{"formula": "KAg3O2 (potassium silver oxide)", "sg": "Ima2", "xc": "DFT (r2SCAN)", "calculated minimum vertical gap between the valence and conduction bands [eV]": 0.95}
{"formula": "Rb2AlH5 (rubidium aluminum hydride)", "sg": "P4/mmm", "xc": "hybrid DFT (HSE06)", "calculated minimum vertical gap between the valence and conduction bands [eV]": 3.70}
{"formula": "Rb2AgAuH6 (rubidium silver gold hydride)", "sg": "I4/mmm", "xc": "hybrid DFT (HSE06)", "calculated minimum vertical gap between the valence and conduction bands [eV]": 2.93}
{"formula": "KWSbO6", "sg": "Imma", "xc": "hybrid DFT (HSE06)", "calculated minimum vertical gap between the valence and conduction bands [eV]": 4.35}
{"formula": "SrMg2N2", "sg": "P63/mmc", "xc": "r2SCAN+rVV10", "calculated minimum vertical gap between the valence and conduction bands [eV]": 2.20}
{"formula": "scheelite-type calcium selenate", "xc": "hybrid DFT (HSE06)", "calculated minimum vertical gap between the valence and conduction bands [eV]": 5.83}
{"formula": "Cd2P2O7 (cadmium pyrophosphate)", "sg": "C2/m", "xc": "DFT (r2SCAN)", "calculated minimum vertical gap between the valence and conduction bands [eV]": 4.30}
{"formula": "Sb3AsO6", "sg": "R-3m", "xc": "hybrid DFT (HSE06)", "calculated minimum vertical gap between the valence and conduction bands [eV]": 4.25}
{"formula": "Li2Tl2SiO4", "sg": "C2", "xc": "hybrid DFT (HSE06)", "calculated minimum vertical gap between the valence and conduction bands [eV]": 4.21}
{"formula": "CeNH", "sg": "P4/nmm", "xc": "DFT (r2SCAN)", "calculated minimum vertical gap between the valence and conduction bands [eV]": 1.32}
{"formula": "CuSbSe2 (copper antimony diselenide)", "sg": "Pnma", "xc": "HSE06+D3", "calculated minimum vertical gap between the valence and conduction bands [eV]": 0.78, "volumetric mass density [g/cc]": 6.51, "formation energy ΔEcp relative to the most competing phases [meV/atom]": 81}
{"formula": "LaSI (lanthanum sulfide iodide)", "sg": "R-3m", "xc": "HSE06+D3", "calculated minimum vertical gap between the valence and conduction bands [eV]": 3.81, "volumetric mass density [g/cc]": 4.95, "formation energy ΔEcp relative to the most competing phases [meV/atom]": 17, "expt.": "LaSI (orthorhombic, Pbca): density 5.18 g/cm³ (X-ray density)"}
{"formula": "NaSbO2 (sodium antimonite)", "sg": "C2/c", "xc": "hybrid DFT (HSE06)", "calculated minimum vertical gap between the valence and conduction bands [eV]": 2.72, "volumetric mass density [g/cc]": 4.47}
{"formula": "BaBiO2Br", "sg": "I4mm", "xc": "DFT (r2SCAN)", "calculated minimum vertical gap between the valence and conduction bands [eV]": 2.79}
{"formula": "Mg2Cd2Nb2O9 (magnesium cadmium niobium oxide)", "sg": "P-3c1", "xc": "hybrid DFT (HSE06)", "calculated minimum vertical gap between the valence and conduction bands [eV]": 3.92}
{"formula": "NaLiCO3 (lithium sodium carbonate)", "sg": "P-6c2", "xc": "HSE06+D3", "calculated minimum vertical gap between the valence and conduction bands [eV]": 6.32, "volumetric mass density [g/cc]": 2.34}
{"formula": "CeGaSbO6", "sg": "P312", "xc": "hybrid DFT (HSE06)", "calculated minimum vertical gap between the valence and conduction bands [eV]": 3.43}
{"formula": "Zn4AlPS4", "sg": "I-4", "xc": "hybrid DFT (HSE06)", "calculated minimum vertical gap between the valence and conduction bands [eV]": 3.21}
{"formula": "NaBO2 (sodium metaborate)", "sg": "P63/m", "xc": "hybrid DFT (HSE06)", "calculated minimum vertical gap between the valence and conduction bands [eV]": 5.68}
{"formula": "LiCdBr3 (lithium cadmium bromide)", "sg": "R3c", "xc": "r2SCAN+rVV10", "calculated minimum vertical gap between the valence and conduction bands [eV]": 3.05}
{"formula": "PbSeF6", "sg": "R-3", "xc": "hybrid DFT (HSE06)", "calculated minimum vertical gap between the valence and conduction bands [eV]": 5.01}
{"formula": "Li2BeF4 (lithium tetrafluoroberyllate)", "sg": "Pnma", "xc": "r2SCAN+rVV10", "calculated minimum vertical gap between the valence and conduction bands [eV]": 7.91}
{"formula": "tetragonal barium tetrafluorostannate", "xc": "hybrid DFT (HSE06)", "calculated minimum vertical gap between the valence and conduction bands [eV]": 4.51, "calculated band gap with SOC [eV]": 4.39}
{"formula": "HfSn2SeS5", "sg": "P3m1", "xc": "hybrid DFT (HSE06)", "calculated minimum vertical gap between the valence and conduction bands [eV]": 2.12}